First-principles data

Compound  Symmetry  Method  Remark  net magnetic moment μ [μB per atom]
O2H4SeBr2  P1  r2SCAN+D4  -  0.00
WRbCsO4  Pnma  HSEsol  -  0.00
TlICl4  Cccm  DFT-r2SCAN  -  0.00
BaMg2Au2  I4/mmm  DFT-PBE  -  0.00
AlMgPr  P-62m  DFT-PBE  4f moments left out  0.00
IrCaO4  P2/c  DFT-r2SCAN  -  0.00
AlCuMgH6  P4_2nm  DFT-r2SCAN  -  0.00
LiTeOF5  C2/m  r2SCAN+D4  -  0.00
Ni2ScSi  Fm-3m  DFT-r2SCAN  -  0.00
NiCu2Al5  R3m  DFT-r2SCAN  -  0.00
SnRbIBr2  Pnma  r2SCAN+rVV10  -  0.00
Ru6TiZr4As6  Im-3m  DFT-PBE  -  0.00